Ta(N(CH3)2)2 adsorbed on Al-terminated Al3Ta(110) precovered with 17.2 Al per nm², 1.4 nm² cell by rev-vdW-DF2 -> sum of net atomic Bader charges over the adsorbate -0.62 e, adsorption-induced work function change -0.79 eV, highest harmonic wavenumber of the adsorbate 3009 1/cm
atomic H coadsorbed with 7.2 preadsorbed CH3 per nm² on Mo(321), surface cell area 1.11 nm² by rev-vdW-DF2 (remark: the search may have missed a lower arrangement of the layer) -> sum of net atomic Bader charges over the adsorbate -0.47 e, adsorption-induced work function change -0.02 eV, highest harmonic wavenumber of the adsorbate 1110 1/cm